1. fluorinated hexagonal (wurtzite) ZnO(10-10) with a surface F density of 11.9 nm⁻², surface Zn atom (bonded to 2 O and 2 F, and to O of the adsorbate; 2.6 Å below the adsorbate-free surface's top heavy atom) beside reacted hexafluoroacetylacetone (enol) (split into C5HF6O2 (on Zn) and H (on O)), coverage 0.75 per nm²: r2SCAN on r2SCAN+rVV10 geometries (remark: the surface is metastable, as it has a lower form; other products may be lower) Zn Bader charge (ground state) 1.40 e, Bader charge of Zn with the core hole (hole charge included) 2.01 e